| formula | symmetry | case | theory | remark | result |
|---|---|---|---|---|---|
| RhPt$_{5}$Pd$_{4}$ | #123 | (110)-oriented surface, 7.8 Å slab | N12 | - | calculated band gap 0.00 eV |
| Fe$_{7}$Co | #139 | (100)-oriented surface, 5.9 Å slab | DFT-HSE06 | - | calculated band gap 0.00 eV |
| AgAl$_{4}$ | #87 | - | SOGGA11 | - | DOS near E$_{F}$ (about ±0.4 eV) 0.375 states/eV per atom |
| MnSe$_{2}$O$_{5}$ | #15 | (001)-oriented surface, 10.2 Å slab | r²SCAN+rVV10 | - | EA 2.99 eV |
| D03 Fe$_{3}$Ga | - | Sc substitutional on Ga, 12.5% Sc-doped | DFT-PBEsol | - | DOS near E$_{F}$ (about ±0.4 eV) 0.959 states/eV per atom; spin polarization near the Fermi level -26.59 %; cell spin magnetic moment 47.18 μB; largest atomic spin magnetic moment 2.408 μB |
| BaZnO2 | Pna21 | (010) surface, 7.3 Å film | DFT-r2SCAN | - | calculated E$_{g}$ (direct) 2.570 eV |
| NiNbGe$_{2}$ | #129 | neutral interstitial Ni, calculated in a cell of 32 atoms | DFT-HSE06 | - | DOS near E$_{F}$ (about ±0.4 eV) 0.263 states/eV per atom; spin polarization near the Fermi level -21.32 %; largest atomic spin magnetic moment 0.622 μB |
| SnW$_{2}$MoS$_{8}$ | #25 | In substitutional on W (site 1 of 2), 1/4 substitution | TM | - | DOS near E$_{F}$ (about ±0.4 eV) 0.432 states/eV per atom |
| Mn$_{3}$Pt$_{2}$Ni$_{5}$ | #47 | (110)-oriented surface, 8.4 Å slab | DFT-HSE06 | - | calculated band gap 0.00 eV |
| Ti$_{2}$RuNiGe$_{2}$ | #31 | In substitutional on Ge (next to 1 Ni, 3 Ru and 5 Ti), 1/8 substitution | DFT-PBEsol | - | DOS near E$_{F}$ (about ±0.4 eV) 0.708 states/eV per atom |
| Al$_{12}$Co$_{2}$Ni | #12 | - | PET-OMat-S (machine-learned potential) | - | mean atomic volume 15.1 Å^3/atom |
| CaRu2GeAs | I4mm | - | DFT-PBEsol | - | wavenumber of the lowest-lying optical phonon at the Brillouin zone centre (negative if imaginary) 140.1 1/cm |
| MgScGa | #157 | neutral Ga vacancy defect (next to 6 Mg and 3 Sc), calculated in a cell of 27 atoms | rev-vdW-DF2 | - | DOS near E$_{F}$ (about ±0.4 eV) 0.492 states/eV per atom |
| Rb$_{2}$ReBr$_{6}$ | #225 | - | DFT (LDA) | not the ground state | largest atomic spin magnetic moment 2.093 μB |
| rock-salt yttrium monoantimonide | - | (001)-oriented surface, 15.3 Å slab | r²SCAN+rVV10 | - | surface energy σ 0.73 J m-2 |
| SrLaTi2O6 | Pmn21 | N substituting for O (site 3 of 4), 1 in 24 | DFT-PBEsol | - | ΔE$_{sub}$ 2.87 eV |
| HfPt$_{2}$S$_{2}$Se$_{4}$ | #156 | neutral S vacancy defect (next to 3 Hf), calculated in a cell of 36 atoms | r²SCAN+D3(BJ) | - | calculated maximum bandgap in the neighbourhood of the Fermi energy 0.265 eV; calculated highest occupied to lowest unoccupied eigenvalue gap 0.106 eV |
| KN3 | R-3m | - | DFT-PBEsol | - | CBM effective mass 1.09 m_0 |
| HfCo$_{4}$Ga$_{3}$ | #123 | Sc substitutional on Hf, 1/4 substitution | optPBE-vdW | - | DOS near E$_{F}$ (about ±0.4 eV) 0.635 states/eV per atom |
| Mg$_{4}$ZrAg$_{5}$ | #123 | (110)-oriented surface, 4.5 Å slab | DFT-HSE06 | - | DOS near E$_{F}$ (about ±0.2 eV) 0.525 states/eV per atom |
| Ti$_{8}$C$_{5}$ | #166 | - | MS-PBEl | - | DOS near E$_{F}$ (about ±0.4 eV) 0.476 states/eV per atom |
| Zn$_{4}$In$_{4}$PO$_{9}$ | #8 | pair in the close arrangement | DFT-HSE06 | - | calculated maximum bandgap in the neighbourhood of the Fermi energy 0.901 eV; calculated highest occupied to lowest unoccupied eigenvalue gap 0.901 eV |
| LaY$_{4}$Al$_{2}$ | #166 | (11$\bar{2}$0)-oriented surface, 8.0 Å slab | DFT-PBEsol | - | surface energy σ 1.12 J m-2 |
| Cs$_{2}$TlSb | #44 | (100)-oriented surface, 13.8 Å slab | DFT-PBEsol | - | surface energy σ 0.28 J m-2 |